first transition state for oxidising the Si-Ge bond of the cluster Si(GeH3)(OH)F-GeH3 (modelling SiGe) with HO2⁻ in water, 3 further explicit waters, etchant at 1 mol/L, multistep oxidation; at this point: Si-O forms and 2 H transfers; B3LYP-D4/C-PCM; Si–Ge distance to the leaving group 2.398 Å; imaginary frequency magnitude 346 cm⁻¹; d(Si–O) of the forming bond 2.100 Å; angle of the bond being formed to the leaving-group bond 87 degrees